Formula	Space group	Theory	Colour CIELAB (L*)	Colour CIELAB (a*)	Colour CIELAB (b*)	Colour CIELAB (C*)
ScNi2Al	P63/mmc	DFT (r2SCAN)	73	0.00	1	1
RhNbTa2	Ama2, orthorhombic	DFT (r2SCAN)	85	-1	-1	2